compound; case; method; remark; C_Q (e²qQ/h) of ⁷¹Ga [MHz]
melt-quenched amorphous InGaZnO4 (quench rate 3 K/ps); Ga atom (bonded to 4 O at 1.82 to 1.90 Å), defect-free quenched configuration #2; LAK on r2SCAN geometries; "such values missed their lab check; a learned potential made the glass; the sign means little, as η is near 1"; 17.2